We ran DFT-PBE on Pb2TiNbO6 (space group P4/mmm) and found that its density of electronic states g(E) within roughly 0.4 eV on either side of the Fermi level is 0.243 states/eV per atom. We ran PBE0 on AlSc3YN5 (space group Cm) and found that its calculated largest eigenvalue gap in the neighborhood of the Fermi level is 1.947 eV and its calculated HOMO-LUMO energy gap ΔEHL is 1.947 eV. We ran DFT-PBE on the (110) facet of chalcopyrite silver selenogallate (6.4-Å-thick slab) and found that its surface energy γ is 0.3 J/m2. When the (10-10) facet of ordered Na0.75Li0.25I (space group R-3m) (3.9-Å-thick slab) is calculated with WC (remark: doubtful: it includes the strain energy of another functional's geometry), the surface energy γ is 0.2 J/m2. We ran DFT-PBEsol on a neutral Ta vacancy in Ta (space group Im-3m) (32-atom cell) and found that its average outward displacement of the defect's nearest neighbors is -0.149 Å and its displacement d_max of the most displaced host atom is 0.149 Å. When In substituting for Ge (next to 3 S and 3 Se) in Ge3SSeTe (space group P3m1) (1 in 12) is calculated with DFT-PBEsol, the length of lattice vector a is 3.953 Å, the unit-cell parameter c is 10.02 Å, the ⟨d⟩ from the doped site to its 6 NNs is 2.848 Å and the atomic volume change ΔΩ/Ω0 is 0.846 %. We ran DFT-PBE on the (11-20) facet of zinc silicon nitride (space group R3m) (9.3-Å-thick slab) and found that its valence band maximum below the vacuum level is 5.4 eV. We ran DFT-PBE on the (11-20) facet of AgCo (space group P-6m2) (6.8-Å-thick slab) and found that its average distance from each atom to its closest neighbor is 2.488 Å, its film thickness (nucleus to nucleus) is 5.840 Å and its shortest interatomic distance is 2.229 Å.